Task: estimate the r2SCAN+rVV10 result for rhombohedral ordered Hg0.5Zn0.5Se in R3m, No. 160.
Answer: volume 25.6 Å³/atom

Task: estimate the WC result for SnGeAs2 in I-42d.
Answer: volume 24.7 Å³/atom

Q: What does MS-PBEl give for hexagonal LaIr3Ni2 in P6/mmm, No. 191?
A: The volume is 16.0 Å³/atom.

Q: What does r2SCAN+SOC give for trigonal ordered In0.25Ga0.75P0.5Sb0.5 in P3m1, No. 156 ((0001)-plane biaxial strain: +3%)?
A: The volume is 27.1 Å³/atom.

Q: What does OFR2 give for hexagonal ordered KCuSe0.5Te0.5 in P-6m2, No. 187?
A: The volume is 25.5 Å³/atom.

Task: estimate the r2SCAN result for rhombohedral Ti2GaC in R3m, No. 160.
Answer: volume 13.6 Å³/atom

Task: estimate the r2SCAN result for trigonal Al4N2PAs in P3m1, No. 156.
Answer: volume 15.5 Å³/atom

Task: estimate the MACE-MPA-0 (machine-learned potential) result for rhombohedral Ba2AuO2Cl in R-3m, No. 166 ((11-20)-plane biaxial strain: +2%).
Answer: volume 27.8 Å³/atom